{"formula": "CaMn3Fe3P4", "sg": "#187", "xc": "GGA-PBE", "formation enthalpy [eV per atom]": -0.56}